* Zr4AgGa in I422: PET-OMat-S (machine-learned potential) highest Gamma-point phonon wavenumber of the calculated cell 232.1 cm⁻¹
* CaPdCuP2 in I-4m2: r2SCAN meta-GGA ΔHf -0.8 eV per atom
* LaPdMnGe₂ in I4̄m2, tetragonal, P = 10 GPa: DFT-LDA electronic density of states near the Fermi level (within about 0.2 eV) 0.788 states/eV per atom, maximum local spin moment 0.000 μ_B
* In₅AlAs₆ in P3m1, trigonal: HSE06 hybrid DFT ΔHf -0.4 eV per atom
* InGa2AlSb4 in I-4, +2% uniaxial strain along [110]: HSE06 hybrid DFT atomic volume 31 Å³/atom
* BaPtInSn₂ in Imm2, orthorhombic: PET-OMAD-S (machine-learned potential) (remark: without LO-TO splitting) top zone-centre optical mode 174 cm⁻¹
* SrCaNI in P6̄m2, hexagonal: TASK orientationally averaged effective hole mass (harmonic average) 6.154 m0
* Hf₂SnS₄TeSe in Cm, monoclinic, +1.12% shear deformation between [100] and [010]: rVV10 electronic density of states near the Fermi level (within about 0.2 eV) 0.243 states/eV per atom, E_strain 0.099 meV per atom, shear stress 0.110 GPa
* L12 Pd3Sn in Pm-3m: SG4 (remark: without LO-TO splitting) top zone-centre optical mode 209 cm⁻¹
* ε-Cu₃Sn in Pmmn, orthorhombic, (001) plane strained biaxially by -0.8%: SevenNet-l3i5 (machine-learned potential) E_strain 0.557 meV per atom, average of the two in-plane principal stresses (tension taken as positive) -0.773 GPa
* NbWTiO₉ in P3m1, trigonal: HSE06 hybrid DFT maximum local spin moment 0.981 μ_B
* YTeO in Cmce, orthorhombic: DFT-LDA electronic density of states near the Fermi level (within about 0.4 eV) 0.213 states/eV per atom